Task: estimate the r2SCAN result for monoclinic Ca2Rh2In3Sn (space group Cm, #8).
Answer: 46 component of the elastic stiffness tensor in Voigt notation 0.3 GPa

Q: What does r2SCAN give for monoclinic Ba4PdAu2 (space group C2/m, #12)?
A: The 44 component of the elastic stiffness tensor in Voigt notation is 11.1 GPa, the 55 component of the elastic stiffness tensor in Voigt notation is 10.1 GPa, the 66 component of the elastic stiffness tensor in Voigt notation is 6.3 GPa, the 15 component of the elastic stiffness tensor in Voigt notation is -2.1 GPa, the 25 component of the elastic stiffness tensor in Voigt notation is 2.2 GPa and the 35 component of the elastic stiffness tensor in Voigt notation is 2.3 GPa.

Q: What does r2SCAN give for Pd3Au2Al (space group Cmmm)?
A: The 44 component of the elastic stiffness tensor in Voigt notation is 73.2 GPa, the 55 component of the elastic stiffness tensor in Voigt notation is 78.2 GPa and the 66 component of the elastic stiffness tensor in Voigt notation is 29.6 GPa.

Task: estimate the r2SCAN result for hexagonal Ti3NiRhIrGa3 (space group P-6, #174).
Answer: 11 component of the elastic stiffness tensor in Voigt notation 312 GPa, 12 component of the elastic stiffness tensor in Voigt notation 139 GPa, 13 component of the elastic stiffness tensor in Voigt notation 118 GPa, 33 component of the elastic stiffness tensor in Voigt notation 264 GPa and 44 component of the elastic stiffness tensor in Voigt notation 97.1 GPa